{"compound": "Mg2NF", "space_group": "I4_1/amd", "system": "n-type carriers", "method": "r²SCAN with spin–orbit coupling", "Seebeck coefficient at 900 K (doping 1e+18 per cm³) [μV/K]": -488, "Seebeck coefficient at 900 K (doping 1e+19 per cm³) [μV/K]": -292, "Seebeck coefficient at 900 K (doping 1e+20 per cm³) [μV/K]": -121}
{"compound": "cubic double perovskite Sr2GaSbO6", "system": "p-type transport", "method": "HSE06 with spin–orbit coupling", "Seebeck coefficient at 900 K (doping 1e+18 per cm³) [μV/K]": 830, "Seebeck coefficient at 900 K (doping 1e+19 per cm³) [μV/K]": 632, "Seebeck coefficient at 900 K (doping 1e+20 per cm³) [μV/K]": 434, "Seebeck coefficient at 900 K (doping 1e+21 per cm³) [μV/K]": 237}
{"compound": "LaZnSbO", "space_group": "P4/nmm", "system": "n-type carriers", "method": "r²SCAN with spin–orbit coupling", "remark": "The undoped crystal's own electrons and holes change the coefficient by 10 μV/K or more up to 10¹⁹ per cm³ at 300 K, up to 10¹⁹ at 600 K and up to 10²⁰ at 900 K, and the second set's often at heavier doping and lower temperature too. Those values hang on the gap, and on giving electrons and holes the same relaxation time. r2SCAN can close a real gap. HSE06 gives these bands a gap of 0.36 eV", "Seebeck coefficient at 900 K (doping 1e+18 per cm³) [μV/K]": -35, "Seebeck coefficient at 900 K (doping 1e+19 per cm³) [μV/K]": -52, "Seebeck coefficient at 900 K (doping 1e+20 per cm³) [μV/K]": -91}
{"compound": "melilite-type Ca2ZnSi2O7", "system": "p-type transport", "method": "r²SCAN with spin–orbit coupling", "Seebeck coefficient at 900 K (doping 1e+18 per cm³) [μV/K]": 791, "Seebeck coefficient at 900 K (doping 1e+19 per cm³) [μV/K]": 592, "Seebeck coefficient at 900 K (doping 1e+20 per cm³) [μV/K]": 394, "Seebeck coefficient at 900 K (doping 1e+21 per cm³) [μV/K]": 200}